r2SCAN predicts that the (10-11) surface of HfTiW2C4 (P-3m1) has a surface energy of 2.93 J m-2.
r2SCAN+rVV10 predicts that the (101̄7) face of As₂CaSn (No. 166) has a surface energy of 0.51 J m-2.
r2SCAN predicts that the (110) face of BeGa₂N₄Si (No. 7) (remark: may be polar) has a surface energy of 1.98 J m-2.
HSE06 gives Zn2GeSiAs4 (I-4) a calculated electronic band gap of 1.41 eV.
r2SCAN+rVV10, without spin-orbit coupling, averaged at 300 K, over all directions predicts that Mg₄MnO₅ (No. 87) has a mean hole effective mass mh* of 3.15 m0.
r2SCAN+rVV10 predicts that ZnAlSbTe (Pmn21) has a bulk elastic modulus of 54 GPa.
RPBE gives the (100) face of CuNiO₂ (No. 12) a RPBE adsorption energy of H of -0.44 eV, an OH adsorption energy (RPBE) of 1.00 eV and a H adsorption energy minus OH adsorption energy (RPBE) of -1.45 eV.
r2SCAN+rVV10 predicts that AsCsTe₂Y₂ (No. 164) has a formation energy per atom of -1.69 eV atom⁻¹.
HSE06 gives AgNaO₄Sc₂ (No. 164) a calculated smallest direct band-gap energy Eg,dir of 4.45 eV.
r2SCAN+rVV10 predicts that LaDyO2Cl2 (P4/nmm) has a volume per atom of 17.9 Å³ per atom.
r2SCAN gives B₂InN₂Na (No. 194) a formation energy per atom of -0.96 eV atom⁻¹.
r2SCAN gives the (331) face of Co₂SbSc (No. 225) a surface energy of 1.77 J m-2.